Computed values

At the HSE06 level, Zr$_{2}$PdP$_{3}$ (space group P-4m2, tetragonal) shows a cell volume per atom of 17.1 Å^3/atom. According to HSE06, Ti$_{6}$Al$_{2}$O (space group Fm-3m, cubic) has a cell volume per atom of 14.8 Å^3/atom. According to r2SCAN+D3(BJ)-ATM+SOC, PtAg$_{3}$ (space group Pm-3m, cubic) has a cell volume per atom of 16.4 Å^3/atom. At the r2SCAN level, InAl3N3As (space group Pm) shows a cell volume per atom of 14.1 Å^3/atom.